Computed values

crystal  space group  functional  remark  result
RbBF4  Pnma  r²SCAN  -  rms displacement at 298 K (Rb, a) 0.149 Å; rms displacement at 298 K (Rb, b) 0.189 Å; rms displacement at 298 K (Rb, c) 0.158 Å; rms displacement at 298 K (B, a) 0.163 Å; rms displacement at 298 K (B, b) 0.174 Å; rms displacement at 298 K (B, c) 0.157 Å
Pb$_3$GeO$_5$  P2$_1$, no. 4  r²SCAN  signs depend on the cell's orientation  Pockels coefficient (r12) 0.31 pm/V; Pockels coefficient (r41) -0.18 pm/V